Formula	Symmetry	Method	Result
cubic SrCa7Pd2	No. 225	r2SCAN	imaginary part of the interband dielectric function averaged over 800–2500 nm 34.2; spectrally averaged (700–1350 nm) volume-normalised absorption of a small nanosphere in water 5.5 μm² per μm³; spectrally averaged (400–700 nm) volume-normalised absorption of a small nanosphere in water 65.6 μm² per μm³
tetragonal Sc2BC2	No. 139	r2SCAN+rVV10	current spin polarization (I_maj − I_min)/(I_maj + I_min) 0.0 %; r.m.s. velocity on the Fermi surface 4.55 10⁵ m/s; lowest plasma frequency ω_p along any direction 2.96 eV; resistivity scaling figure of merit ρ_0 × λ 15.5 10⁻¹⁶ Ω m²; best-axis ρλ product 10.4 10⁻¹⁶ Ω m²; worst-axis ρλ product 20.6 10⁻¹⁶ Ω m²
monoclinic Sc3Ti2N5	No. 12	r2SCAN	minimum plasma energy over polarizations 4.64 eV; solar absorptance α_s (flat surface) 50 %; −ε_1/ε_2 at 633 nm 0.00; reflectance at 633 nm 10 %; T_vis (daylight, 10 nm thick film) 72 %; variation of reflectance R with polarisation at 633 nm 10 points
orthorhombic Mo2OsB2	No. 58	r2SCAN	shear modulus 167.8 GPa; Young's modulus of elasticity 432 GPa